DFT results

We ran r²SCAN+rVV10 on the reaction O-H* + O-SnI3* → (O)2SnI2* + HI (later ligand exchange; following O-H* + SnI4 → O-SnI3* + HI; the grafted Sn is bonded to one O and one OH of the surface) on hydroxylated rutile-SnO<sub>2</sub>(110) carrying 4.7 terminal OH nm⁻² and 4.7 bridging OH nm⁻² (1.29 nm² cell) (remark: sensitive to the slab's thickness; the saddle may be that of another motion) and found that its zero-point energy correction to the activation energy is -0.13 eV.
When the etch step (*N)3Si(NH2) + HF(g) + H2O(g) → (*N)2SiF(NH2) + *NH + H2O(g) (HF breaking the Si-N back bond, with H2O as the proton's relay) on amorphous Si3N4 with 4.3 NH2 and 4.3 NH per nm² (at the Si that starts bonded to N at 1.72, N at 1.75, N at 1.77 and N at 1.77 Å, whose 1.77 Å bond breaks, 1.16 nm² cell) is calculated with r²SCAN+rVV10 (remark: a proton is already shared or passed in the adsorbed state; one patch of a glass that a learned potential made; one site of one small amorphous model; the surface is metastable, as it has a lower form), the zero-point contribution to the activation barrier measured from the adsorbed reactant is 0.01 eV and the vibrational zero-point term in the energy of co-adsorption of both unreacted molecules is 0.20 eV.
When the ligand transfer F* + Zn(C2H5)2 → C2H5* + ZnF(C2H5), which hands C2H5 to a top Al atom (originally bonded to 5 F) on amorphous form of AlF<sub>3</sub> (1.39 nm² cell) is calculated with r²SCAN+rVV10 (remark: one site of one small amorphous model; the saddle may be that of another motion), the zero-point energy contribution to the activation energy from the adsorbed state is -0.02 eV and the ΔZPE‡ (separated reactants → TS) is 0.00 eV.
We ran r²SCAN+rVV10 on the etch step (*Ge)SiI3 + H2O(g) → *GeH + SiI3(OH)(g) (H2O breaking the last Si-Ge back bond) on (111)-oriented germanium in which every top surface atom carries one H atom (1.25 nm² cell) and found that its zero-point contribution to the activation barrier measured from the adsorbed reactant is -0.02 eV, its zero-point correction to the barrier measured from the separated reactants is 0.01 eV, its ΔZPE_ads (before reaction) is 0.03 eV and its zero-point vibrational energy (ZPVE) correction to the reaction energy, with reactants and products at infinite separation is -0.02 eV.
When the reaction NH3(g) → NH2* + H* (dissociative adsorption) at two bonded surface atoms (bare C and bare C) on diamond (110) face with all other surface sites capped by H atoms (1.07 nm² cell) is calculated with r²SCAN+rVV10, the ZPE contribution to the surface reaction barrier E<sub>a</sub>, referenced to the adsorbed reactant is 0.07 eV, the difference in zero-point energy between the transition state and the separated reactants is 0.11 eV, the ΔE<sub>ZPE</sub> of adsorption, prior to reaction is 0.03 eV and the zero-point vibrational energy (ZPVE) correction to the reaction energy of the product relative to the separated reactants is 0.22 eV.
When the reaction Ga(C2H5)3(g) → Ga(C2H5)2* + C2H5* (dissociative adsorption; Ga(C2H5)2 goes to the As atom and C2H5 to the Al atom) at two bonded surface atoms (bare Al and bare As) on unpassivated clean AlAs(110) surface (1.36 nm² cell) is calculated with r²SCAN+rVV10, the ZPE contribution to the surface reaction barrier E<sub>a</sub>, referenced to the adsorbed reactant is 0.02 eV, the difference in zero-point energy between the transition state and the separated reactants is 0.02 eV, the ΔE<sub>ZPE</sub> of adsorption, prior to reaction is 0.00 eV and the zero-point vibrational energy (ZPVE) correction to the reaction energy of the product relative to the separated reactants is 0.01 eV.
When the reaction O-H* + ZnMe2 → O-ZnMe* + CH4 (first ligand exchange) on amorphous InGaZnO<sub>4</sub> surface with 6.9 OH groups per square nanometer (1.16 nm² cell) is calculated with r²SCAN+rVV10 (remark: one patch of a glass that a learned potential made), the zero-point vibrational energy (ZPVE) correction to the barrier from the adsorbed state is -0.11 eV, the zero-point vibrational energy (ZPVE) correction to the transition state energy with respect to the isolated reactants is -0.07 eV, the ΔE<sub>ZPE</sub> for reactant adsorption before reaction is 0.04 eV and the ΔE<sub>ZPE</sub> of reaction, separated products minus separated reactants is 0.00 eV.
We ran r²SCAN+rVV10 on the reaction Sn-O-H* + TiCl4 → Sn-O-TiCl3* + HCl (next cycle's ligand exchange; following O-H* + SnCl4 → O-SnCl3* + HCl and then O-SnCl3* + H2O → O-SnCl2(OH)* + HCl and then O-SnCl2(OH)* + H2O → O-SnCl(OH)2* + HCl and then O-SnCl(OH)2* + H2O → O-Sn(OH)3* + HCl; the grafted Sn is bonded to one O and one OH of the surface) on hydroxylated α-cristobalite SiO<sub>2</sub>(101) (single silanols, 4.9 OH/nm²) (1.63 nm² cell) (remark: the starting surface has a lower form) and found that its zero-point vibrational energy (ZPVE) correction to the barrier from the adsorbed state is -0.07 eV, its zero-point vibrational energy (ZPVE) correction to the transition state energy with respect to the isolated reactants is -0.02 eV, its ΔE<sub>ZPE</sub> for reactant adsorption before reaction is 0.05 eV and its ΔE<sub>ZPE</sub> of reaction, separated products minus separated reactants is -0.10 eV.